- Be2 Cu1 Ni1 (Fm$\bar{3}$m): r²SCAN+rVV10 shear modulus 86 GPa, Young's modulus 221 GPa
- Ge1 O6 Sn2 (P4$_{2}$/mnm), temperature: 300: r2SCAN lattice thermal conductivity in its best direction at 300 K by the Boltzmann equation in r2SCAN 32.08 W/(m K), mean lattice thermal conductivity with one isotope of each element at 300 K by the Boltzmann equation in r2SCAN 29.87 W/(m K), share of the heat-carrying phonons' scattering that is by four-phonon collisions at 300 K by the Boltzmann equation in r2SCAN 3.0 %, free path beyond which half of the heat is carried at 300 K by the Boltzmann equation in r2SCAN 79.8 nm, lattice thermal conductivity along a at 300 K by the Boltzmann equation in r2SCAN 26.87 W/(m K), lattice thermal conductivity along b at 300 K by the Boltzmann equation in r2SCAN 26.87 W/(m K)
- O6 Sb2 W1 (Pc): HSE06 magnetic moment 0.00 μB/atom
- C2 Cd1 N4 Zn1 (I2$_{1}$2$_{1}$2$_{1}$), temperature: 300: Boltzmann equation in r²SCAN+rVV10 mean lattice thermal conductivity at 300 K by the Boltzmann equation in r2SCAN 1.95 W/(m K), lattice thermal conductivity in r2SCAN with dispersion forces at 300 K in the worst direction 1.40 W/(m K), ratio of the lattice thermal conductivity in r2SCAN with dispersion forces at 300 K in the best direction to that in the worst 2.1, mean width of the phonons, as a share of their frequency, in r2SCAN with dispersion forces at 300 K 5.4 %, share of the lattice thermal conductivity that is tunnelling between modes at 300 K by the Boltzmann equation in r2SCAN 33.62 %
- tetragonal lead(II) titanate (P4mm): HSE06 calculated least direct gap 3.96 eV, calculated band gap with spin-orbit coupling 3.19 eV, density 7.41 g/cm³, energy above competing phases -15 meV/atom [lab value: density = 7.82 g/cm³ (macedonite, tetragonal perovskite)]
- O1 S15 Sn4 Sr12 (I$\bar{4}$3m): r2SCAN density 3.93 g/cm³, energy above competing phases 60 meV/atom, cohesive energy 4.53 eV/atom
- Dy1 Lu1 S3 (Pnma), non-spin-polarized: r²SCANh formation energy -2.38 eV/atom
- divanadium pentoxide (P4): DD-r²SCANH calculated band gap 3.01 eV [lab value: V2O5 (Pmmn): band gap = 2.3 eV]
- Au3 Gd1 O6 (P$\bar{3}$m1): r2SCAN shear modulus 35 GPa, Young's modulus 95 GPa
- Fe1 Mg3 O4 (Pm$\bar{3}$m): r²SCAN+U largest atomic moment 3.41 μB, magnetisation 0.00 T, lead of parallel spins over the best other order -87 meV per magnetic atom
- CdGa2GeSb4 (I-4): r²SCAN+rVV10 formation energy -0.07 eV/atom
- Cd1 Mg1 Mo3 O8 (P6$_{3}$mc), temperature: 300: Boltzmann equation in PET-MAD, on a structure that the potential relaxed and DFT didn't share of the lattice thermal conductivity that is tunnelling between modes at 300 K by the Boltzmann equation in a learned potential 4.00 %, share of the heat-carrying phonons' scattering that is by four-phonon collisions at 300 K by the Boltzmann equation in a learned potential 4.0 %, free path beyond which half of the heat is carried at 300 K by the Boltzmann equation in a learned potential 36.1 nm, lattice thermal conductivity along a at 300 K by the Boltzmann equation in a learned potential 8.25 W/(m K), lattice thermal conductivity along b at 300 K by the Boltzmann equation in a learned potential 8.25 W/(m K), lattice thermal conductivity along c at 300 K by the Boltzmann equation in a learned potential 3.78 W/(m K)